Simulation summary

Calculations on the gas-phase abstraction Ru(dmpd)2 + H → Ru(CH3C(CH2)CHC(CH2)CH2)(dmpd) + H2 (dmpd: 2,4-dimethylpentadienyl) with PW6B95-D3(BJ)//ωB97X-D3(BJ) (remark: the same calculation in ωB97M-V missed its lab check on activation energies) yield an enthalpy barrier at 298 K with respect to the free reactants on the doublet potential energy surface of 23.0 kJ/mol.
With r2SCAN+rVV10//PBE0-D3(BJ), we obtain for the gas-phase reaction AlH2Br → AlBr + H2 (remark: the same calculation in ωB97M-V missed its lab check on main-group barriers) an enthalpy of activation at 298 K for a single step of 288.7 kJ/mol.
Calculations on the gas-phase reaction HfCl3(NEtMe) → HfHCl3 + MeN=CHMe with PBE0-D3(BJ) (remark: not checked against measurements; the saddle lies below the separated products) yield a ΔH‡ (298 K), one step of 178.1 kJ/mol and a one-step activation entropy at 298 K and 1 bar of -10 J/(mol K).
Calculations on the gas-phase insertion SiH2Cl2 + SiF2 → SiHCl2SiHF2 with CCSD(T)//ωB97X-D3(BJ) (remark: the same calculation in ωB97M-V missed its lab check on activation energies) yield an activation enthalpy at 298 K relative to the separated reactants on the singlet surface of 113.5 kJ/mol.
With ωB97M(2)//PBE0-D3(BJ), we obtain for the gas-phase reaction MoOCl3 + NH3 → MoOCl2(NH2) + HCl (remark: not checked against measurements; the saddle lies below the separated products; the barrier from the reactants' complex may be much higher) a one-step activation enthalpy at 298 K relative to the separated reactants of 36.3 kJ/mol.
With r2SCAN-D4//PBE0-D3(BJ), we obtain for the gas-phase reaction TaI5 + H2O → TaI4(OH) + HI (remark: not checked against measurements; the barrier from the reactants' complex may be much higher) a one-step activation enthalpy at 298 K relative to the separated reactants of 3.4 kJ/mol.
Calculations on the gas-phase reaction SiH3(OiPr) → SiH3(OH) + propene with CCSD(T)//PBE0-D3(BJ) (remark: not checked against measurements) yield a ΔH‡ (298 K), one step of 255.4 kJ/mol.
With PBE0-D3(BJ), we obtain for the gas-phase reaction Mo(NEt2)4 → Mo(NHEt)(NEt2)3 + C2H4 (remark: not checked against measurements) a ΔH‡ (298 K), one step of 268.7 kJ/mol and a one-step activation entropy at 298 K and 1 bar of 2 J/(mol K).
Calculations on the gas-phase reaction BH2(vinyl) → BH + C2H4 with CCSD(T)//PBE0-D3(BJ) (remark: not checked against measurements; the saddle lies below the separated products) yield a ΔH‡ (298 K), one step of 248.0 kJ/mol.
With r2SCAN-D4//ωB97X-D3(BJ), we obtain for the abstraction SiHCl3(g) + H(g) → SiCl3(g) + H2(g) (remark: the same calculation in ωB97M-V missed its lab check on activation energies) an enthalpy barrier at 298 K with respect to the free reactants on the doublet potential energy surface of -12.3 kJ/mol.
Calculations on the gas-phase reaction Zr(NMe2)4 → ZrH(NMe2)3 + MeN=CH2 with PBE0-D3(BJ) (remark: not checked against measurements; the saddle lies below the separated products) yield a ΔH‡ (298 K), one step of 176.5 kJ/mol and a one-step activation entropy at 298 K and 1 bar of -11 J/(mol K).
With PBE0-D3(BJ), we obtain for the gas-phase reaction Al(CH3CH(CH2)CH3)2(acac) → Al(CH3C(O)CHC(CH2)O)(CH3CH(CH2)CH3) + CH3CH(CH3)CH3 (acac: acetylacetonate) (remark: the same calculation in ωB97M-V missed its lab check on main-group barriers) an enthalpy of activation at 298 K for a single step of 209.5 kJ/mol and a ΔS‡(298 K, 1 bar), single step of -22 J/(mol K).
Calculations on the gas-phase reaction SnMe3(vinyl) → SnHMe3 + C2H2 with r2SCAN-D4//PBE0-D3(BJ) (remark: not checked against measurements) yield a ΔH‡ (298 K), one step of 303.3 kJ/mol.
With PBE0-D3(BJ)//ωB97X-D3(BJ), we obtain for the gas-phase reaction Si(CH3)3(N(CH3)2) + Si(NH2)(OSiH3)3 → Si(CH3)3(NH2) + Si(OSiH3)3(N(CH3)2) (second reactant: a molecular model of an amino group on oxide; surface modeled: silicon oxynitride) (remark: not checked against measurements; part of the path wasn't followed, so the barrier may be higher) an activation enthalpy at 298 K relative to the separated reactants on the singlet surface of 74.6 kJ/mol.
With RPBE//PBE0-D3(BJ), we obtain for the gas-phase reaction AlH2(EtCp) → AlH2(CH3) + cyclo[C(CH2)CHCHCHCH] (remark: the same calculation in ωB97M-V missed its lab check on main-group barriers; a bond opens before this saddle, over an unknown barrier) an enthalpy of activation at 298 K for a single step of 167.5 kJ/mol.
Calculations on the gas-phase protolysis Ir(EtCp)(cod) + HCl → Ir(cod)Cl + EtCpH (EtCpH: 1-ethylcyclopentadiene, cod: 1,5-cyclooctadiene) with PW6B95-D3(BJ)//ωB97X-D3(BJ) (remark: the same calculation in ωB97M-V missed its lab check on activation energies; the saddle lies below the separated products) yield an activation enthalpy at 298 K relative to the separated reactants on the singlet surface of 89.4 kJ/mol.
With r2SCAN-D4//ωB97X-D3(BJ), we obtain for the addition MoO2F2(g) + HI(g) → MoO(OH)F2I(g) (remark: not checked against measurements) an activation enthalpy at 298 K relative to the separated reactants on the singlet surface of 35.4 kJ/mol.
With ωB97M-V//ωB97X-D3(BJ) (ωB97X-V for some structures), we obtain for the gas-phase reaction MoOF4 + Si(OH)2(OSiH3)2 → MoO(OSi(OH)(OSiH3)2)F3 + HF (second reactant: a molecular model of a geminal silanol; surface modeled: silica) (remark: not checked against measurements) an activation enthalpy at 298 K relative to the separated reactants on the singlet surface of 5.6 kJ/mol.
Calculations on the gas-phase reaction MoOF4 + Si(NH2)4 → MoO(NH2)F3 + SiF(NH2)3 (second reactant: a molecular model of an amino group; surface modeled: silicon nitride) with PW6B95-D3(BJ)//ωB97X-D3(BJ) (remark: not checked against measurements) yield an activation enthalpy at 298 K relative to the separated reactants on the singlet surface of -12.9 kJ/mol.
Calculations on the gas-phase reaction Co(acac)3 + HF → CoF(acac)2 + Hacac (acac: acetylacetonato) with PBE0-D3(BJ) (remark: not checked against measurements; the products need a change of spin; the barrier from the reactants' complex may be much higher) yield a one-step activation enthalpy at 298 K relative to the separated reactants of 92.3 kJ/mol and an activation entropy at 298 K and 1 bar for a single step, relative to separated reactants of -116 J/(mol K).
With ωB97M-V//ωB97X-D3(BJ), we obtain for the gas-phase reaction MoO2Br2 + Si(OH)(CH3)(OSiH3)2 → MoO(OSi(CH3)(OSiH3)2)(OH)Br2 (second reactant: a molecular model of a silanol beside a methyl; surface modeled: a low-k organosilicate) (remark: not checked against measurements) an activation enthalpy at 298 K relative to the separated reactants on the singlet surface of 61.5 kJ/mol.
Calculations on the gas-phase reaction SiH3(NiPr2) + NH3 → SiH3(NH2) + HNiPr2 with ωB97M-V//PBE0-D3(BJ) (remark: not checked against measurements; the barrier from the reactants' complex may be much higher) yield a one-step activation enthalpy at 298 K relative to the separated reactants of 116.8 kJ/mol, a GTS − ΣG(separated reactants) at 298 K and 1 bar, one step of 168 kJ/mol, a GTS − ΣG(separated reactants) at 500 K and 1 bar, one step of 202 kJ/mol and a GTS − ΣG(separated reactants) at 700 K and 1 bar, one step of 236 kJ/mol.
With PW6B95-D3(BJ)//ωB97X-D3(BJ), we obtain for the gas-phase abstraction ReCl5 + H → ReCl4 + HCl (remark: the same calculation in ωB97M-V missed its lab check on activation energies; strong spin-orbit coupling is left out) an enthalpy of activation at 298 K relative to the separated reactants on the quartet path of 23.3 kJ/mol.
Calculations on the gas-phase reaction Ga(acac) + H2O → Ga(OH) + Hacac (acac: acetylacetonato) with ωB97M(2)//ωB97M-V (remark: not checked against measurements; the saddle lies below the separated products; the barrier from the reactants' complex may be much higher) yield a one-step activation enthalpy at 298 K relative to the separated reactants of 19.3 kJ/mol.